Computed values

Calculations on the (010) surface of CoNiGeSi in Pmn21 (5.3 Å film) with PBE yield an average distance from each atom to its closest neighbor of 2.349 Å, a separation of the film's two opposite outermost atomic planes of 4.615 Å and a shortest interatomic distance d<sub>min</sub> of 2.312 Å. With PBEsol, we obtain for tetragonal AsSiTa in P4/nmm a N(E) within ~0.4 eV of E<sub>F</sub> of 0.244 states/eV per atom. With r2SCAN+D3(BJ), we obtain for the (100) surface of AlGaN2 in P-4m2 (7.9 Å film) a specific surface energy of 2.53 J m⁻². With HSE06, we obtain for monoclinic GeN<sub>4</sub>Si<sub>2</sub> in P2<sub>1</sub>/m a computed largest energy gap near the Fermi level of 5.454 eV and a computed HOMO-LUMO energy gap ΔE<sub>HL</sub> of 5.454 eV.